Calculated properties

hcp Co (space group P63/mmc), (0001) slab, 10.1 Å film | DFT-PBE | total magnetic moment per atom 1.7 μB per atom
cubic GeLi2Zn (space group F-43m), copper-on-zinc substitution, 1 in 8 | PET-MAD-S 1.6 (machine-learned potential) | substitution energy -0.1 eV
HfO2 (space group P42/nmc), (100) surface, 5.3 Å film | DFT-PBEsol | IP 4.7 eV
monoclinic Al6MoTi (space group C2/m), (010) slab, 7.6 Å film | DFT-PBE | calculated band-gap energy 0.0 eV
orthorhombic Cu6P5Sr2 (space group Fmmm) | DFT-r2SCAN | density of states N(E) averaged over approximately E_F ± 0.4 eV 0.196 states/eV per atom
monoclinic B4FeNi2Os (space group Pm) | DFT-PBE | E_f -0.2 eV per atom
monoclinic Al3As3GaP (space group Cm), (010) slab, 4.0 Å film | WC | electron affinity (EA) 3.8 eV
Zr2TiN3 (space group Immm) | MACE-MPA-0 (machine-learned potential) | bulk modulus 247 GPa
beta-brass (CuZn) (space group Pm-3m), (110) surface, 4.2 Å film | DFT (LDA) (remark: doubtful: it includes the strain energy of another functional's geometry) | surface energy σ 1.5 J/m2
trigonal Ga4SSe3 (space group P3m1) | r2SCAN+D3(BJ) | unit-cell parameter a 3.710 Å | lattice parameter c 15.92 Å
AlAs, slab cut parallel to the (110) plane, about 10 Å thick, with Sb for the outermost As | DFT-PBEsol | calculated band-gap energy 0.2 eV
TiMoN (space group I41md), (110) surface, 7.4 Å film | DFT-PBEsol | surface energy σ 3.0 J/m2
ScAl3N4 (space group Pm-3m), neutral Al vacancy, 32-atom cell | DFT-PBEsol | mean radial displacement of the defect's first coordination shell (positive outward) 0.165 Å | greatest distance moved by any host atom 0.183 Å
high-temperature clinoenstatite (MgO3Si) (space group C2/c), (001) slab, 9.8 Å film | PBE+D3 | IP 6.0 eV
θ-NTa, (11-20) slab, 5.8 Å film | DFT-PBEsol | average nearest-neighbour interatomic distance 2.101 Å | slab thickness between the outermost nuclei 4.178 Å | minimum nearest-neighbour distance 2.044 Å
tetragonal AsBaFZn (space group P4/nmm), (100) slab, 8.4 Å film | r2SCAN+rVV10 (remark: doubtful: it includes the strain energy of another functional's geometry) | surface energy σ 0.8 J/m2
TaVNbWO8 (space group Imm2) | rev-vdW-DF2+U | calculated band-gap energy 0.0 eV
trigonal As2CaZn2 (space group P-3m1), (10-11) slab, 12.9 Å film | r2SCAN+rVV10 | calculated band-gap energy 1.1 eV
MgZnO2 (space group Pmc21), Ag substituting for Mg, 1 in 8 | vdW-DF-C09 | net spin magnetic moment per cell 1 μB | largest atomic spin magnetic moment 0.319 μB
orthorhombic BCoNi (space group Fmmm) | DFT-r2SCAN | total magnetic moment per atom 0.5 μB per atom
rhombohedral GeMgO6SnZn (space group R3), indium-on-magnesium substitution, 1 in 4 | PW91 (remark: doubtful: it includes the strain energy of another functional's geometry) | substitution energy 4.0 eV
ScInAl2O6 (space group P-3m1) | DFT-PBEsol | hole conductivity effective mass (directional harmonic mean) 1.574 mₑ | G_Hill 97.18 GPa | modulus of elasticity (Hill average) 251.2 GPa | C11 311.6 GPa | C12 150.4 GPa
S3Sb4Te3, iodine-on-tellurium substitution (site 1 of 3) in a sheet, 1 in 6 | DFT-PBEsol | substitution energy 0.3 eV
tetragonal GeLaPt (space group I41md), (110) slab, 4.6 Å film | DFT-PBEsol | work function 3.1 eV